Calculated properties

When an Al–F defect pair (AlHf–FO) in o-HfO2 (space group Pca21, No. 29) (charge -1, spin 1/2, on the O site with 3 Hf at a mean 2.10 Å, about C1 symmetry, nucleus: Hf with 7 O at 2.04 to 2.27 Å, 5.94 Å from the atom with the most spin) is calculated with HSE06 (remark: hardly checked against measurements for such a metal; this charge is never the stable one; the electron may be partly the host's own; the orbital term is left out, and may be large; the isotropic part lacks core polarization), the principal component of A(¹⁷⁷Hf) with the smallest absolute value is 13.3 MHz, the principal component of A(¹⁷⁷Hf) with the second-largest magnitude is 13.6 MHz and the largest-magnitude principal value of the ¹⁷⁷Hf hyperfine tensor is 14.6 MHz.
We ran PBEsol on HSE06 geometries on Sb replacing N (SbN) in 2H-AlN (charge +2, spin 1, about Cs symmetry, nucleus: Sb with 4 Al at 2.44 to 2.56 Å, part of the defect and with the most spin) and found that its ¹²¹Sb nuclear quadrupole coupling constant is 739 MHz and its integrated spin magnetization in the atom's Voronoi volume is 0.790 electrons.
When the reaction HBr(g) → HBr(surface, split or whole) on HBr/hexagonal La2O3(0001) at 5.8 HBr nm⁻², from the clean surface (1.20 nm² supercell) is calculated with r2SCAN+rVV10 (remark: not checked against measurements; a rebuilt layer, which a real surface needn't reach), the mean differential reaction energy over the range from zero to this coverage is -2.30 eV and the mean differential reaction energy over the coverage step from 3.3 per nm² to this coverage is -2.06 eV.
We ran r2SCAN molecular dynamics on the aluminum recoil atom in AlF3 (α-AlF3 structure, struck atom bonded to 6 F, 176-atom cell, T = 0 K, recoil along [-0.73 1 -0.27 0.68] (four-index hexagonal axes), 43° off the nearest bond vector, passing 0.8 Å from the F atom 3.6 Å ahead, one 29.7 eV recoil run) and found that its potential energy increase ΔU with respect to the ideal lattice after 36.16 fs is 15.33 eV, its potential energy increase ΔU with respect to the ideal lattice after 53.35 fs is 20.72 eV, its potential energy increase ΔU with respect to the ideal lattice after 80.09 fs is 21.26 eV, its potential energy increase ΔU with respect to the ideal lattice after 123.17 fs is 17.37 eV, its potential energy increase ΔU with respect to the ideal lattice after 181.71 fs is 16.16 eV and its potential energy increase ΔU with respect to the ideal lattice after 272.7 fs is 13.90 eV.
When Ru on Ge's site in rutile GeO2 (space group P42/mnm) is calculated with DD-RSH-CAM, the emission bandwidth at 300 K for electron capture by a center of charge +1 is 0.64 eV.
We ran HSE06 on a Pt–Se defect pair (PtSi–SeSi) in diamond cubic Si (charge +1, spin 1/2, about C1 symmetry, nucleus: Si with 4 Si at 2.35 to 2.38 Å, 3.85 Å from the atom with the most spin) (remark: sensitive to the k-mesh) and found that its integrated spin magnetization in the atom's Voronoi volume is 0.037 electrons, its integrated s spin density inside the atomic PAW sphere is 0.004 electrons, its local p-channel spin population (PAW-sphere projection) is 0.012 electrons and its d-orbital spin population in the atom's PAW sphere is 0.001 electrons.
When SiCl4(ads) → SiCl3(ads) + Cl(ads) over Cl-precovered (6.8 per nm²) Co/Si-terminated CoSi(100) (supercell area of 1.17 nm²) is calculated with harmonic transition-state theory on optB88-vdW//rev-vdW-DF2 (remark: the same calculation in rev-vdW-DF2 missed its lab check on clean surfaces' barriers; the surface itself rearranges; the layer rearranges into a higher form than its reference, and a lower one may exist; DFT didn't follow the whole path; may be too fast, as any rise to the separated fragments isn't counted), the log10 kf(200 °C) in s⁻¹ is -8.3, the log10 kf(300 °C) in s⁻¹ is -4.9, the log10 kf(400 °C) in s⁻¹ is -2.5 and the common logarithm of the reaction probability per surface collision from the gas phase at 300 °C, layer blocking not included is -16.5.
When thermal ALD of TiSi2 on Si-terminated C49-TiSi2(021) (axes a < c < b) from Ti(N(CH3)2)2Cl2, then SiCl4, then H2 (doses: 10 Pa for 2 s then 100 Pa for 10 s then 100 Pa for 10 s, with 5 s purges) is calculated with a mean-field microkinetic model on rev-vdW-DF2 (worse than guessing on published processes) (remark: this model missed its lab check; growth from the precursor alone may be false; the model has no sink for the precursor's carbon, so any that stays limits growth; no growth of TiSi2, with solid TiC favoured; that may be false, as this functional puts deposition too far uphill; the precursor alone deposits more if its residues can form a compound), the net Si growth per cycle at 400 °C is 0.097 atoms/nm² and the net Ti growth per cycle at 400 °C is 0.10 atoms/nm².
When a shorted capacitor of wurtzite Al0.67Sc0.33N (0001) between W(110) electrodes (8 cation planes thick, ordered alloy with zigzag chains of the rarer cation, bcc W strained to fit the film, abrupt single-domain model, with 1/3 N added for each outermost cation at its top interface, polarized away from the top interface) is calculated with TASK on r2SCAN+rVV10 geometries (remark: not checked against measurements), the change in electron barrier height at the top interface relative to the stoichiometric interface is 0.32 eV.
When a F–Fe defect pair (FN–FeGa) in α-GaN (charge +2, spin 5/2, about Cs symmetry, nucleus: N with 1 Fe at 1.92 Å and 3 Ga at 1.95 to 1.97 Å, 1.92 Å from the atom with the most spin) is calculated with HSE06, the local p-channel spin population (PAW-sphere projection) is 0.119 electrons.
We ran harmonic transition-state theory on RPBE//rev-vdW-DF2 on the surface reaction cod* → cyclo[CH2CH2CHCHCH2CHCHCH]* + H* on the (100) facet of Rh (cod: 1,5-cyclooctadiene) and found that its log10 kf(200 °C) in s⁻¹ is 11.1, its log10 kf(300 °C) in s⁻¹ is 11.4, its log10 kf(400 °C) in s⁻¹ is 11.6, its log10 of the reverse reaction rate per site in s⁻¹ at unit coverages and 300 °C is 6.9 and its reactive sticking coefficient at 300 °C (log10) is -3.8.
When an interstitial H atom in amorphous InGaSnZnO of composition In:Ga:Sn:Zn = 2:1:1:2 (independent structural model 3 with 145 atoms) is calculated with r2SCAN (remark: a learned potential made the glass; the activation energy is too high, to judge by measurements on In-Ga-Zn oxides), the macroscopic migration barrier, highest saddle on the easiest long-range path minus deepest-site energy, q = +1 is 1.03 eV.
We ran rev-vdW-DF2 on an ordered monolayer of the thiol C11H22S (R-SH → RS* + H*, R = undec-10-enyl, H* on a surface anion) on bare monoclinic ZrO2(-111) substrate (remark: not checked against measurements; a small difference, which magnifies errors; at one density or more, protons moved, so the layer isn't quite the equation's product) and found that its reaction energy per additional molecule as coverage goes from 2.25 to 4.51 nm⁻² (negative if favourable) is -1.5 eV.
When the decomposition of surface-bound MoO2I2 to surface-bound MoOI2 and O on Mo(110) with 10.7 coadsorbed CO per nm² (supercell area of 1.12 nm²) is calculated with harmonic transition-state theory on r2SCAN+rVV10//rev-vdW-DF2 (remark: the same calculation in rev-vdW-DF2 missed its lab check on clean surfaces' barriers; the saddle has no imaginary mode on a rigid slab; may be too fast, as any rise to the separated fragments isn't counted), the common logarithm of the reaction probability per surface collision from the gas phase at 300 °C, layer blocking not included is 0.0.
When interfacial Hf in the Mo(110)/Al2O3(0001) coincidence interface (alpha polymorph of Al2O3, Al-terminated) (1 solute per 0.77 nm², 11:4 surface unit cell match, twist angle 7.1°, Al2O3 strain 2.4% and -3.9%) is calculated with RPBE (remark: the same calculation in r2SCAN missed its lab check; an idealized interface, with no sites tried inside the Al2O3; the cell's two interfaces act on each other across the thin layer), the Rice-Wang change in work of separation per solute atom, solute on the Mo fracture surface (negative if embrittling) is 1.12 eV.
When Nb on Pd's site in amorphous Pd80Si20 (mean over sites) is calculated with PBEsol on r2SCAN geometries (remark: not checked against measurements; a learned potential made the glass), the substitutional defect formation energy (bulk Nb and bulk Pd reservoirs) is -0.04 eV.
When N replacing S (NS) in zincblende ZnS (space group F-43m, No. 216) (dopant-favourable growth limit, (Δμ_N, Δμ_S) = (-1.03, -1.97) eV with respect to the elements) is calculated with r2SCAN with HSE06 band edges (remark: not checked against measurements), the energy of formation for net charge +2 with the electron chemical potential at the VBM is 2.94 eV, the energy of formation for net charge +1 with the electron chemical potential at the VBM is 3.13 eV, the energy of formation for net charge -1 with the electron chemical potential at the VBM is 3.32 eV and the defect formation energy at mid-gap is 1.63 eV.
We ran ωB97X-D3(BJ) on the gas-phase CpH elimination InCp + HI → InI + HCp and found that its entropy of reaction at 298 K and 1 bar is 21.9 J/(mol K) and its reaction zero-point energy change ΔE_ZPE is 13.2 kJ mol⁻¹.
We ran RPBE//rev-vdW-DF2 on the reaction Co(Me-amd)2(g) + 4 H2O2(g) → Co(s) + 4 CO2(g) + 4 HCN(g) + 11 H2(g) (Me-amd: N,N'-dimethylacetamidinate) (remark: this method missed its lab check, putting depositions too far uphill) and found that its reaction energy from total electronic energies is -5.34 eV, its thermodynamic driving force as ΔG of reaction at 200 °C, each gas at 1 bar is -16.20 eV, its thermodynamic driving force as ΔG of reaction at 300 °C, each gas at 1 bar is -17.95 eV and its thermodynamic driving force as ΔG of reaction at 400 °C, each gas at 1 bar is -19.71 eV.
When the band of the bend of CH bonded to two C and Ru (mixed with the C-C stretch of CH bonded to two C and Ru; the highest in wavenumber of 6 such; 2 modes per cell) at the reacting site after the step RuCp2 → Ru(C5H5)* + C5H5* on Ir(111) covered by a quarter monolayer of fcc-hollow O in a (2×2) structure (1.0 nm² surface cell) is calculated with r2SCAN+rVV10 (remark: such values missed their lab check in r2SCAN+rVV10; the product may have lower forms), the ω_harm (intensity-weighted mean) is 1433 1/cm and the harmonic band position after H → D exchange is 1313 1/cm.
We ran HSE06 on r2SCAN+rVV10 geometries on wurtzite Al0.75Sc0.25N with Si on 6.25% of the cation sites and compensating vacancies on 2.08% of the cation sites ((0001) film at +1% biaxial strain, one quasi-random Al32Sc12Si3N48 cell, uniform polarization reversal through the layered hexagonal structure) (remark: not checked against measurements) and found that its polarization switching barrier is 226.0 meV per formula unit.
When a F–N defect pair (FO–NO) in rutile SnO2 (charge +1, spin 1/2, about C2v symmetry, nucleus: N with 3 Sn at 2.09 to 2.15 Å, part of the defect and with the most spin) is calculated with r2SCAN on HSE06 geometries (remark: in a test radical the isotropic part was over 25% off the all-electron value), the isotropic hyperfine parameter A_iso of ¹⁴N is 60.2 MHz and the axial part b of the ¹⁴N hyperfine interaction (A∥ = a_iso + 2b) is 41.6 MHz.
When a single interstitial Ga atom in a-Ti38B25N37 (starting positions at the largest voids, after relaxation, mean over sites) is calculated with PBEsol on r2SCAN geometries (remark: not checked against measurements; a learned potential made the glass), the dissolution energy relative to bulk Ga is 0.70 eV.
We ran r2SCAN+rVV10 on the reaction Cl(g) → Cl(surface) on initially bare Si0.5Ge0.5(100), with buckled dimers (p(2×2)), after adsorbing 3.3 Cl per nm² (1.23 nm² cell) (remark: this method missed its lab check on metals; one random arrangement of the alloy) and found that its mean differential reaction energy over the range from zero to this coverage is -3.93 eV.